First-principles data

Task: estimate the HSE06 result for RbAlPH [P63mc].
Answer: theoretical direct band gap 3.462 eV

Task: estimate the HSEsol result for rhombohedral TiSiC2 [R3m] (at 6 gigapascals).
Answer: theoretical direct band gap 2.217 eV